Compound; Space group; System; Method; Remark; Electron affinity χ [eV]; experiment
calcium molybdate(0 0 1) surface; I4₁/a, No. 88; 13.8-Å-thick slab; DFT (r2SCAN); -; 3.99; -
Li2ScInO4; I-4m2; (100) surface, 6.4 Å film; DFT (PBE); -; 2.64; -
zinc-blende indium nitride(1 1 0) surface; -; 8.9-Å-thick slab; revTPSS; -; 4.71; InN (P63mc): electron affinity = 5.8 eV (approximate)
CdPbO₂(0 1 0) surface; P2₁/m, No. 11; 8.0-Å-thick slab; DFT (PBE); -; 2.98; -
wakefieldite (yttrium orthovanadate); -; (1 1 0) slab, 10.1-Å-thick slab; WC; -; 4.63; -
InGaSe2; P3m1; sheet, 1 layer; PBE+D3(BJ); doubtful; 4.24; -
3R-MoS2; R3m; sheet, 4 layers; HSE06@PBE; doubtful; 3.84; MoS2 (P63/mmc): electron affinity = 4 eV
ordered Cd₀.₅Zn₀.₅O(112̄0) surface; R3m, No. 160; 3.4-Å-thick slab; PBE+D3(BJ); -; 4.04; -